When As3 La4 Se1 [P2/c] is calculated with r2SCAN meta-GGA, the lattice constant a is 7.565 Å, the lattice constant b is 8.736 Å and the lattice constant c is 7.563 Å.